DFT results

Br1 Cs2 F1 in R-3m | vdW-DF-cx (remark: without LO-TO splitting) | highest optical phonon frequency at Γ 171 cm⁻¹
Re1 S2 Te2 V1 in P-6m2, +3% biaxial strain in the (0001) plane, other dimensions held | LDA | N(E) within ~0.2 eV of E_F 0.718 states/eV per atom
Sb1 Tm1 in F-43m | PBE | calculated density 5.574 g/cc | mean nearest-neighbour distance 3.041 Å | unit-cell edge length a 7.023 Å | min. NN distance for Tm 3.041 Å
C3 Nb1 Ta2 in I4/mmm | rSCAN | N(E) within ~0.2 eV of E_F 0.267 states/eV per atom